Computed values

We ran PBEsol on a neutral oxygen-site vacancy in LaFe4Cu3O12 in #204 (relative to the pure elements, supercell of 40 atoms) (remark: doubtful) and found that its formation energy E_f is 2.80 eV.

We ran BLYP on a neutral lanthanum-site vacancy (site 1 of 2) in La2YLuO6 in #146 (relative to the pure elements, supercell of 30 atoms) (remark: doubtful: it includes the strain energy of another functional's geometry) and found that its formation energy E_f is 11.84 eV.

We ran r²SCAN+rVV10+SOC on the neutral germanium self-interstitial in Sn3Ge7Si6 in #160 (relative to the pure elements, supercell of 48 atoms) (remark: doubtful: it includes the strain energy of another functional's geometry) and found that its formation energy E_f is 3.04 eV.

We ran SevenNet-l3i5 (machine-learned potential) on a neutral strontium antisite on the magnesium site in SrMg2In9 in #123 (relative to the pure elements, supercell of 24 atoms) and found that its formation energy E_f is -1.09 eV.